crystal  symmetry  method  result
MgNiGaO₄  Imma  GGA-PBEsol  total magnetic moment per atom 0.14 μ_B/atom
TiWMn₄  P3̄m1  SevenNet-0 (machine-learned potential)  mean atomic volume 12.6 Å3/atom
Ca₄ZnSe₅  R3̄m  MACE-MPA-0 (machine-learned potential)  c44 23.16 GPa; polycrystalline Poisson's ratio ν (Hill average) 0.371; aggregate compressional wave velocity VP 4.102 km s⁻¹; polycrystalline transverse sound velocity 1.855 km s⁻¹; Debye characteristic temperature from elastic data 212.6 K
Ga3BP4  Amm2  MACE-MPA-0 (machine-learned potential)  formation energy from the elements -0.24 eV/atom